Simulation summary

[r2SCAN, from the Fermi surface] Y₂Co₃Si₆ (yttrium cobalt silicide) (space group P3̄m1): mean free-carrier plasma frequency ω_pl = 3.49 eV
[DD-r2SCANH with spin-orbit coupling] Cd₃ZnTe₄ (cadmium zinc telluride) (space group I4̄2m): calculated VBM–CBM gap = 1.68 eV
[r2SCAN+U with independent particles and HSE06's gap, at 589 nm] CoSc₂O₄ (cobalt scandium oxide) (space group Fd3̄m), gap: HSE06, wavelength: 589, thickness: 500: sub-direct-gap refractive index n(589 nm) = 2.01, birefringence Δn at 589 nm for a photon energy below the direct gap = 0.001
[r²SCAN] Mg3HgB6O13 (space group Cmc21): calculated VBM–CBM gap = 3.55 eV
[HSE] TiAs₂O₅ (space group P2₁): calculated VBM–CBM gap = 4.72 eV
[r2SCAN+rVV10] intermetallic LiBaPt (space group P4/nmm): enthalpy of formation = -0.59 eV per atom
[r2SCAN+rVV10] (100)-oriented OsIrSbTeSeS surface (space group Pc): E_surf = 1.34 J m-2
[r²SCAN] (111̄)-oriented double perovskite TaHoEu₂O₆ surface (remark: may be polar): E_surf = 1.23 J m-2
[r2SCAN+rVV10] MgNi4Zn5Ge2 (space group Imma): modulus of rigidity = 58 GPa, Young's modulus E = 152 GPa
[the study of a defect (r2SCAN+rVV10, against HSE06's band edges)] Ga₂AlN₃ (gallium aluminum nitride) (space group Cmc2₁), C atom occupying a N lattice site (C_N): defect formation energy at mid-gap under the most favorable growth conditions = 1.84 eV
[HSE] LiZn₆Al₁₇Te₃₂ (lithium zinc aluminum telluride) (space group P1): calculated electronic band gap E_g with SOC included = 2.04 eV, ρ = 4.68 g cm⁻³, signed distance to the hull of all other phases (positive above) = 12 meV per atom
[r²SCAN] (001)-oriented intermetallic Co₅NiPt₂ surface (space group P2/m): E_surf = 1.45 J m-2
[r2SCAN+U] Mo₂O₃ (molybdenum oxide) (space group Pbcn): ρ = 6.86 g cm⁻³, signed distance to the hull of all other phases (positive above) = 20 meV per atom
[r2SCAN+rVV10] GaGe₃ (gallium germanide) (space group I4̄2d): ρ = 5.24 g cm⁻³, signed distance to the hull of all other phases (positive above) = 90 meV per atom, E_coh = 3.71 eV per atom, electronic density of states at the Fermi level N(E_F) = 0.46 per eV per atom
[r²SCAN] LiZnTi4O8 (space group F-43m) (remark: the magnetic order is undecided): largest atomic magnetic moment = 0.39 μ_B, μ_0M = 0.19 T, absolute value of the spin polarization at E_F = 59 %, E(lowest non-FM order) − E(FM) = 3 meV per magnetic atom
[r²SCAN] Li₃Ga₂N₃ (lithium gallium nitride) (space group P3m1): modulus of rigidity = 98 GPa, Young's modulus E = 234 GPa
[r²SCAN] Ti₂C (titanium carbide) (space group I4₁/amd): calculated VBM–CBM gap = 0.00 eV
[r²SCAN] Li2Mg3Hg3SiS9 (space group Cm): enthalpy of formation = -1.00 eV per atom
[r²SCAN] GdPaO4 (space group Pmmn): enthalpy of formation = -3.96 eV per atom
[r2SCAN+rVV10] CaRb₂Br₂F₂ (space group I4/mmm): enthalpy of formation = -2.88 eV per atom
[r²SCAN] (311̄)-oriented intermetallic ScAg₃Hg₂ surface (space group P2₁/m): work function = 4.17 eV
[r²SCAN] (001)-oriented intermetallic Hf₈CuAu₃ surface (space group P4/mmm): E_surf = 1.59 J m-2
[r²SCAN] HfPtGe (hafnium platinum germanide) (space group Pnma): ρ = 14.71 g cm⁻³, signed distance to the hull of all other phases (positive above) = 108 meV per atom, E_coh = 6.27 eV per atom, electronic density of states at the Fermi level N(E_F) = 0.05 per eV per atom
[r²SCAN] (311)-oriented intermetallic HfZr₂ surface (space group Cmcm): work function = 3.83 eV